Calculated properties

According to ωB97X-D3(BJ), gaseous GaClI2 (name: chlorodiiodogallium) has a mode 1 harmonic frequency (6 modes sorted low to high) of 66 cm-1, a mode 2 harmonic frequency (6 modes sorted low to high) of 99 cm-1, a mode 3 harmonic frequency (6 modes sorted low to high) of 112 cm-1, a mode 4 harmonic frequency (6 modes sorted low to high) of 213 cm-1, a mode 5 harmonic frequency (6 modes sorted low to high) of 321 cm-1 and a mode 6 harmonic frequency (6 modes sorted low to high) of 448 cm-1. At the HSE06 on r2SCAN geometries level, an In atom (bonded to 6 O at 2.10 to 2.27 Å) in a-InGaZnO (In:Ga:Zn = 10:1:1) (non-defective cell, melt-quench realization 4) (remark: such values missed their lab check, which had only other elements; a learned potential made the glass) shows a ¹¹⁵In C_Q of 147 MHz. According to rev-vdW-DF2, an ordered monolayer of the phosphonic acid C6H7O3P (R-PO(OH)2 → RPO3H* + ½ H2, R = phenyl) on clean Ta(110) (4.35 molecules/nm², 2 per cell) (remark: not checked against measurements) has a reaction energy per molecule relative to the uncoated surface and gas-phase molecules (negative = favorable) of -3.30 eV, an energy change per unit area on reaction of the gas with the uncoated surface (negative if energy is released) of -14.3 eV/nm² and a bare-substrate work function of 4.98 eV. According to hybrid DFT (HSE06), missing O atom near the interface of a GeO2 film on Ge(001) (a-GeO2 side, 4.9 Å from interface 2, site with 2 Ge nearest neighbors) (remark: one site in one model; one charge is only metastable; this method missed its lab check) has a (0/-2) charge transition level above the a-GeO2 VBM of 4.02 eV and a (0/-2) charge transition level below the CBM of amorphous GeO2 of 1.16 eV. According to ωB97M-V//ωB97X-D3(BJ), the gas-phase dissociative electron attachment e⁻ + Ir(EtCp)(C2H4) → Ir(C2H4) + EtCp⁻ (remark: not checked against measurements) has a 0 K thermochemical limit for the reaction of 2.28 eV. At the LAK on r2SCAN geometries level, a Ga atom (bonded to 5 O; 3.61 Å from the defect) at an O vacancy (charge 0; the missing O was bonded to 1 In and 3 Ga; nearest metals In at 1.8 Å, Ga at 1.9 Å, Ga at 2.3 Å, Ga at 2.3 Å and Ga at 3.2 Å) in amorphous indium gallium oxide with an atomic In:Ga ratio of 1:2 (remark: such values missed their lab check; a learned potential made the glass) shows a C_Q (e²qQ/h) of ⁷¹Ga of -18.8 MHz. According to DD-RSH-CAM, interstitial Cr in MgO (space group Fm-3m) (remark: a lower state may be missing; the guest may have taken a host atom's site; this method missed its lab check on levels) has an emission linewidth at 300 K for electron capture by the +3 charge state of 0.98 eV. At the DFT (r2SCAN) level, SrAg2 (space group Imma) (r2SCAN structure, axes a < b < c) shows a resistivity–mean free path product for transport along a, constant-λ approximation of 15.7 ×10⁻¹⁶ Ω m², a ρ₀λ product along b (constant mean free path approximation) of 23.0 ×10⁻¹⁶ Ω m², a (ρ₀λ)_c, constant mean free path of 18.5 ×10⁻¹⁶ Ω m² and a ρλ (constant λ, from direction-averaged σ) of 18.6 ×10⁻¹⁶ Ω m². At the HSE06 on r2SCAN+rVV10 geometries level, an isolated slab with 3 metal-atom layers built from bulk P21/c Hf0.5Zr0.5O2 in the (100) orientation (alternating Hf and Zr planes, bare surfaces) (remark: this method missed its lab check; it may have no barrier to the lower form; only metastable; the k-mesh can miss a band edge) shows a depth of the bulk valence band maximum below the higher of the two surface vacuum levels of 8.74 eV and an ionization energy from the bulk VBM at the surface with the lower vacuum level of 7.52 eV. At the r2SCAN-D4//PBE0-D3(BJ) level, the gas-phase reaction SiI4 + NH3 → SiI3(NH2) + HI shows a 298 K reaction enthalpy of 9.7 kJ/mol. According to hybrid DFT (HSE06), B interstitial in an Mo(110)-electroded amorphous Al2O3 stack (1.6 Å from the outermost atomic plane of the electrode at interface 1, 8.9×10¹³ cm⁻²) (remark: one site in one model; includes a wider rearrangement of the stack; another form of the defect shifts it differently; only its sign was checked against measurements) has a change in electron barrier height, ΔΦB,n (positive = higher EWF) of -0.15 eV. According to RPBE//rev-vdW-DF2, the reaction 31 NiCp2(g) + 12 SiCl4(g) + 55 H2(g) → Ni31Si12(s) + 62 CpH(g) + 48 HCl(g) (remark: this method missed its lab check, putting depositions too far uphill) has a ZPE-uncorrected reaction energy (electronic energies only) of -16.42 eV, a reaction free energy ΔG(T = 200 °C, pi = 1 bar for each gas) of -25.71 eV, a reaction free energy ΔG(T = 300 °C, pi = 1 bar for each gas) of -28.56 eV and a reaction free energy ΔG(T = 400 °C, pi = 1 bar for each gas) of -31.13 eV. According to rev-vdW-DF2//PBE0-D3(BJ), the gas-phase reaction SiCl3OC(CH3)(CHC(CH3)(O)) → SiCl3OC(CH3)(CHC(CH2)(O)) + H (remark: not checked against measurements) has a ΔHr(T = 298 K) of 373.1 kJ/mol. According to r2SCAN+rVV10, AlMe3 adsorbed on hydroxylated monoclinic HfO2(-111), with 2.3 terminal OH and 2.3 bridging OH per nm² (molecular adsorption, coverage 0.76 nm⁻²) has a net atoms-in-molecules (Bader) charge on the adsorbate of 0.26 e and a ΔE_vac on adsorption of 0.15 eV. According to transition-state theory on r2SCAN+rVV10, the reaction CF3COOH → C2O2F3* + H* on amorphous Al2O3 surface with an OH density of 7.2 nm⁻² (1.11 nm² surface unit cell, gas-phase pressure of 10 Pa) (remark: this method missed its lab check on sticking probabilities; no saddle was found; one patch of a glass that a learned potential made; the product can fall back, so it assumes a further step that takes 1 s; the slab has a lower form) has a log10(r_net / s⁻¹) per site at 150 °C, competing reactions neglected of 4.4, a log10(r_net / s⁻¹) per site at 250 °C, competing reactions neglected of 2.3, a log10(r_net / s⁻¹) per site at 350 °C, competing reactions neglected of -0.4 and a log10(r_net / s⁻¹) per site at 450 °C, competing reactions neglected of -2.3. According to LC-ωPBE-D3(BJ)/SMD//B3LYP-D4, the aqueous cleavage of the Si-O bond of Si(OH)3-OH by F⁻ with NH4⁺ (3 additional explicit water molecules, 1 M preassociated etchant, associative pathway) (remark: this method missed its lab check; the change with temperature is unreliable) has a log₁₀(k_TST/s⁻¹) per bond (80 °C, [preassociated etchant] = 1 M) of 2.1. According to ωB97M-V/C-PCM//B3LYP-D4, the aqueous cleavage of the Si-N bond of Si(NH2)3-NHSi(OH)3 (a cluster model of silicon nitride) by water (3 further explicit waters, in pure water, associative path) (remark: this method missed its lab check; the change with temperature is unreliable; probably overstates the barrier, as another protonated group would leave first; ωB97M-V's Si-N barriers are far below those from measured etch rates) has a log10(k_Eyring/s⁻¹) per bond at 80 °C in pure water of 3.6 and a log10(k_Eyring/s⁻¹) per bond at 160 °C in pure water of 4.1. According to ωB97M-V//ωB97X-D3(BJ), the reaction InF2Cl(g) → InF2(g) + Cl(g) (remark: not checked against measurements) has a 0 K bond dissociation energy of 3.61 eV. At the r2SCAN+rVV10 level, rock salt AlN with Ca on 4.17% of the cation sites and Zr on 4.17% of the cation sites (stress-free, one quasi-random Al44Ca2Zr2N48 cell) shows an average effective coordination number of N of 5.8 and an average bond length of N of 2.043 angstrom. According to DFT (r2SCAN), interstitial Cs in amorphous Si3N4 (charge state q = +1, arithmetic mean over cells) (remark: a learned potential made the glass) has a Bader charge of cesium (Cs) at the saddle point of the diffusion hop of 0.70 e, a total spin moment at the transition state (TS) of the hop of 0 μB, a Cs nearest-neighbor distance at the top of the migration barrier of 2.54 angstrom and a host strain energy at the saddle point of the hop of 6.42 eV. At the r2SCAN ΔSCF level, an oxygen–aluminum divacancy (V(O)–V(Al)) in rhombohedral LaAlO3 (charge -1, atom: O with 1 Al at 1.83 Å and 4 La at 2.39 to 2.76 Å, 2.0 Å from the defect) (remark: such values missed their lab check) shows an O 1s core-electron binding energy shift (ΔCEBE) relative to the pristine lattice of -1.02 eV, an O 1s BE shift due to initial-state effects, relative to the perfect lattice of -0.79 eV and a ΔEB(O 1s) due to final-state effects (vs. the pristine host) of -0.23 eV. According to RPBE-D3//r2SCAN+rVV10, acetylacetone (enol) adsorbed on bare hexagonal La2O3(0001) (molecular adsorption, coverage 0.83 nm⁻²) (remark: at best metastable, as a reacted form is lower in r2SCAN+rVV10) has an adsorption energy E_ads (negative = exothermic) of -0.79 eV. At the DFT (r2SCAN) level, TaRhGe (space group Pnma) (r2SCAN-relaxed structure, b < a < c) shows a vF (Fermi-surface average) of 2.99 ×10⁵ m/s. At the CCSD(T)//ωB97X-D3(BJ) level, the ionizing electron–BF(OH) collision in the gas phase that yields the BF cation, a neutral OH fragment and 2 free electrons (remark: not checked against measurements) shows a 0 K thermochemical limit for the reaction of 15.02 eV. At the LDA on r2SCAN+rVV10 geometries level, a free-standing (011) film of 8 cation layers cut from polar orthorhombic (Pca21) ZrO2 (polar axis c, at -3% biaxial strain, bare, faces named by its polarization as cut) (remark: not checked against measurements; the film left that phase as it relaxed, and what it became depends on the search) shows a surface excess energy per unit area, averaged over both sides and referenced to the equally strained crystal of 1.339 J m-2, an energy relative to the unstrained bulk monoclinic (P21/c) phase of 436.5 meV per cation and an electron potential energy in vacuum outside the positive polar surface minus that outside the negative one of 0.01 eV. According to LAK on r2SCAN geometries, an In atom (neighbours O at 2.13, 2.17, 2.20, 2.33, 2.39, 2.46 and 2.57 Å; nearest metal Ga at 3.19 Å; 4.17 Å from the defect) at an O vacancy (charge +1; the missing O was bonded to 1 In, 1 Ga and 1 Zn; nearest metals Ga at 1.6 Å, In at 2.0 Å, Zn at 2.4 Å, Zn at 3.2 Å and Zn at 3.3 Å) in a-InGaZnO (In:Ga:Zn = 1:1:2) (remark: a learned potential made the glass; this form is never the stable one in HSE06) has a s-like net spin within the atom's PAW radius of 0.003 electrons, a spin-up minus spin-down p occupancy of the atom's PAW sphere of 0.000 electrons and a d-projected spin population within the atomic PAW sphere of 0.000 electrons. According to HISS, interstitial C in beta-Ga2O3 (space group C2/m) (net spin 0 μB at charge 0 and 1 μB at charge -1, in a metastable form at charge 0) (remark: a lower electronic state was found; one vibration describes it poorly; such barriers missed their lab check, and real ones can be far lower) has a ΔEb for electron capture, q = 0 (classical, from potential energy curves along the configuration coordinate) of 1.89 eV. At the HSE06 (relaxed in HSE06) level, a single water molecule incorporated molecularly or as two hydroxyl groups in amorphous InGaZnO4 with a low density of 5.53 g cm⁻³ (at a site beside a void where it rests at charge 0 as two hydroxyls, with O bonded to Ga at 1.94 Å, In at 2.27 Å, and O bonded to Zn at 1.94 Å, In at 2.09 Å, Fermi level at the conduction band minimum, against water vapour) (remark: a learned potential made the glass; not checked against measurements, and a related check on crystals missed; without dispersion; one site in one model) shows a charged-state formation energy (q = 0) of -1.39 eV. At the ωB97M-V//r2SCAN+rVV10 level, the etch reaction YF3(s) + Hacac(g) → YF2(acac)(g) + HF(g) of YF3 in its bulk form (space group Pnma) (remark: only r2SCAN+rVV10 has a lab check's verdict) shows an overall energy of reaction per atom etched of 3.93 eV. According to HISS, interstitial O2 in a-InGaZnO with In:Ga:Zn = 5:1:3 (at a site beside a void where it rests at charge 0 as a triplet O2 molecule, with O bonded to Zn at 2.40 Å, In at 2.62 Å, and O bonded to no metal) (remark: a learned potential made the glass; not checked against measurements, and a related check on crystals missed; one site in one model) has an effective correlation energy U of 0.08 eV. At the PBEsol ΔSCF on r2SCAN+rVV10 geometries level, a Si atom (in ClH2Si; bonded to 2 H and Cl, and to As of the surface) of reacted SiH2Cl2 (split into ClH2Si (on As) and Cl (on Ga)) on pristine GaAs (110) facet (adsorbed at a surface density of 0.74 × 10¹⁴ per cm²) (remark: its lab check passed, but had no case like this; other products may be lower) shows a binding energy Eb of the silicon 2p3/2 level with respect to the vacuum level of the surface without adsorbates (calibrated to one measured line) of 106.26 eV. At the DFT (r2SCAN) level, interstitial carbon near the 4H-SiC(11-20)/SiO2 interface (0.9 Å into the amorphous SiO2 from interface 1, bonded to 1 C + 1 O at charge +2, bonded to 1 O at charge -2) (remark: one site in one model; one charge is only metastable; includes a wider rearrangement of the stack; the defect moves or rebonds away from this site; not converged with the cell's size; its depth differs with its charge; the same calculation in HSE06 missed its lab check) shows an ε(0/-1) − E_VBM, 4H-SiC of 3.19 eV and an ε(0/-2) − E_VBM, 4H-SiC of 2.71 eV.